First-principles data

With rVV10, we obtain for V₂TaHf₃ (space group P4mm, #99) (remark: doubtful: it includes the strain energy of another functional's geometry) an energy of mixing from Ta2V and Hf2V in the P4/nmm structure of 50.28 meV/atom.